Calculations on CsBeAs (space group P4/nmm) with DFT-r2SCAN yield a softest optical mode frequency at q = 0 (negative if unstable) of 55.01 cm⁻¹.